DFT results

formula; symmetry; functional; remark; result
As₄GaLaTh₄; I4/m, tetragonal; r2SCAN+rVV10; -; ΔHf -1.42 eV atom⁻¹
TiNb4W2Zn; P4mm; r2SCAN; -; net magnetic moment μ 0.00 μB/atom
GeInS; R-3m, rhombohedral; TASK; -; calculated Eg,dir^TASK − Eg,fund^TASK 0.00 eV
NbO₄W; Cmmm, orthorhombic; r2SCAN; -; "lowest principal plasma energy 3.05 eV; median-to-maximum ratio of the plasma frequencies along the three principal axes 0.67; solar absorptance αs (flat surface) 46 %; visible light transmittance of a film 10 nm thick 74 %; localized surface plasmon resonance quality factor −ε1/ε2 at 633 nm 1.42; reflectance at 633 nm 50 %"
Sr4Cu2O7; C2/m; r2SCAN+U; -; bulk modulus 87 GPa
Cl₆KV(201); C2/c, monoclinic; r2SCAN+rVV10; perhaps lowered by a distortion; surface energy per unit area 0.26 J/m^2
BiNaSeTe; R-3m, rhombohedral; strained cells' stresses (r2SCAN+rVV10); -; longitudinal modulus used as AMSET input 66 GPa
B₆Mg₄O₁₃; I-43m, cubic; first-order quasi-harmonic phonons in HSE06 (with r2SCAN's k-mesh correction); -; "quasi-harmonic atomic volume at room temperature (HSE06) 9.17 Å3/atom; fraction of the positive contribution to thermal expansion canceled by modes with negative Grüneisen parameters at room temperature (HSE06) 12 %"
Al₃K₂NaSn₁₅; P1, triclinic; HSE06; -; calculated band gap Eg 0.82 eV
ScZrTi; P-6m2; r2SCAN+rVV10; -; "spin polarization P of the electric current (P < 0 for minority spin) 0.00 %; √⟨v_F²⟩ 2.66 10⁵ m/s; minimum directional plasma frequency 2.36 eV; bulk resistivity times mean free path, ρ0λ 17.7 10⁻¹⁶ Ω m²; resistivity–mean free path product along the most favorable axis 12.4 10⁻¹⁶ Ω m²; highest ρλ among the transport axes 22.5 10⁻¹⁶ Ω m²"
NF₃·3HF; R-3, rhombohedral; r2SCAN+rVV10; -; bulk modulus 9 GPa
BiSb₃; R3m, rhombohedral; r2SCAN; -; average volume per atom 33.0 Å3/atom